Simulation summary

Crystal & Symmetry & Case & Method & Result \\
\hline
Ti$_{3}$Sn & No. 221 & +0.8% biaxial strain in the (001) plane & PBEsol+DMFT & highest long-lived on-site d-electron moment in the paramagnetic (PM) phase 0.402 μB; largest instantaneous d-shell magnetic moment 1.707 μB; m*/m$_{band}$ 1.359 \\
MnP-type PdSi & - & - & PBEsol+DMFT & highest long-lived on-site d-electron moment in the paramagnetic (PM) phase 0.006 μB; largest instantaneous d-shell magnetic moment 0.779 μB; m*/m$_{band}$ 1.012 \\
Ti3Cu & Immm & - & PBEsol+DMFT & highest long-lived on-site d-electron moment in the paramagnetic (PM) phase 0.336 μB; largest instantaneous d-shell magnetic moment 1.702 μB; m*/m$_{band}$ 1.326 \\
W$_{3}$VC$_{2}$N$_{2}$ & No. 166 & - & PBEsol+DMFT & highest long-lived on-site d-electron moment in the paramagnetic (PM) phase 1.086 μB; largest instantaneous d-shell magnetic moment 2.036 μB; m*/m$_{band}$ 1.672 \\
MgZrRu$_{4}$ & No. 216 & on the lattice of MgZrCo4 & PBEsol+DMFT & highest long-lived on-site d-electron moment in the paramagnetic (PM) phase 0.109 μB; largest instantaneous d-shell magnetic moment 1.498 μB; m*/m$_{band}$ 1.182 \\
Ti$_{3}$Mg$_{2}$ & No. 166 & -2.4% biaxial strain in the (0001) plane, other dimensions held & PBEsol+DMFT & highest long-lived on-site d-electron moment in the paramagnetic (PM) phase 0.604 μB; largest instantaneous d-shell magnetic moment 1.830 μB; m*/m$_{band}$ 1.456 \\
Mg2Ni3Si & R-3m & - & PBEsol+DMFT & highest long-lived on-site d-electron moment in the paramagnetic (PM) phase 0.043 μB; largest instantaneous d-shell magnetic moment 0.928 μB; m*/m$_{band}$ 1.227 \\
Ca$_{3}$VN$_{3}$ & No. 63 & - & PBEsol+DMFT & highest long-lived on-site d-electron moment in the paramagnetic (PM) phase 0.000 μB; largest instantaneous d-shell magnetic moment 1.517 μB \\
Ta$_{3}$Mo$_{2}$ & No. 166 & - & PBEsol+DMFT & highest long-lived on-site d-electron moment in the paramagnetic (PM) phase 0.040 μB; largest instantaneous d-shell magnetic moment 1.712 μB; m*/m$_{band}$ 1.026 \\
WVGe & No. 129 & - & PBEsol+DMFT & highest long-lived on-site d-electron moment in the paramagnetic (PM) phase 0.151 μB; largest instantaneous d-shell magnetic moment 1.805 μB; m*/m$_{band}$ 1.113 \\
NaNiO2 & P21/c & - & PBEsol+DMFT & highest long-lived on-site d-electron moment in the paramagnetic (PM) phase 0.997 μB; largest instantaneous d-shell magnetic moment 1.367 μB; m*/m$_{band}$ 3.844 \\
Cr$_{2}$Pt$_{3}$ & No. 139 & - & PBEsol+DMFT & highest long-lived on-site d-electron moment in the paramagnetic (PM) phase 1.145 μB; largest instantaneous d-shell magnetic moment 2.380 μB; m*/m$_{band}$ 2.008 \\
LiTiRhSn & No. 216 & - & PBEsol+DMFT & highest long-lived on-site d-electron moment in the paramagnetic (PM) phase 0.056 μB; largest instantaneous d-shell magnetic moment 1.632 μB \\
TiSnGe2Te2 & P4mm & +1.2% uniaxial strain parallel to [001] & PBEsol+DMFT & highest long-lived on-site d-electron moment in the paramagnetic (PM) phase 0.115 μB; largest instantaneous d-shell magnetic moment 1.627 μB; m*/m$_{band}$ 1.071 \\
Pt2Mo-type MoNi$_{2}$ & No. 71 & -4.5% biaxial strain in the (001) plane & PBEsol+DMFT & highest long-lived on-site d-electron moment in the paramagnetic (PM) phase 0.057 μB; largest instantaneous d-shell magnetic moment 1.759 μB; m*/m$_{band}$ 1.293 \\
Zr$_{2}$Ni$_{2}$Sn & No. 65 & - & PBEsol+DMFT & highest long-lived on-site d-electron moment in the paramagnetic (PM) phase 0.046 μB; largest instantaneous d-shell magnetic moment 1.036 μB; m*/m$_{band}$ 1.089 \\
CuO & No. 131 & -1.6% uniaxial strain along [100] & PBEsol+DMFT & highest long-lived on-site d-electron moment in the paramagnetic (PM) phase 0.836 μB; largest instantaneous d-shell magnetic moment 0.940 μB \\
Cr5FeIr2N2 & I4/mmm & - & PBEsol+DMFT & highest long-lived on-site d-electron moment in the paramagnetic (PM) phase 1.048 μB; largest instantaneous d-shell magnetic moment 2.330 μB; m*/m$_{band}$ 2.080 \\
HfRu$_{2}$P$_{2}$ & No. 139 & - & PBEsol+DMFT & highest long-lived on-site d-electron moment in the paramagnetic (PM) phase 0.007 μB; largest instantaneous d-shell magnetic moment 1.426 μB; m*/m$_{band}$ 1.059 \\
CuGeF$_{6}$ & No. 2 & -1.5% biaxial strain in the (001) plane, other dimensions held & PBEsol+DMFT & highest long-lived on-site d-electron moment in the paramagnetic (PM) phase 0.971 μB; largest instantaneous d-shell magnetic moment 0.987 μB \\
WTiAl$_{10}$ & No. 149 & - & PBEsol+DMFT & highest long-lived on-site d-electron moment in the paramagnetic (PM) phase 0.405 μB; largest instantaneous d-shell magnetic moment 1.694 μB; m*/m$_{band}$ 1.174 \\
NiAu3 & P4/mmm & - & PBEsol+DMFT & highest long-lived on-site d-electron moment in the paramagnetic (PM) phase 0.373 μB; largest instantaneous d-shell magnetic moment 1.002 μB; m*/m$_{band}$ 1.998 \\
MoReSi & No. 189 & - & PBEsol+DMFT & highest long-lived on-site d-electron moment in the paramagnetic (PM) phase 0.114 μB; largest instantaneous d-shell magnetic moment 1.754 μB; m*/m$_{band}$ 1.080 \\
Ru$_{2}$PtAl$_{3}$ & No. 10 & - & PBEsol+DMFT & highest long-lived on-site d-electron moment in the paramagnetic (PM) phase 0.000 μB; largest instantaneous d-shell magnetic moment 1.356 μB; m*/m$_{band}$ 1.087 \\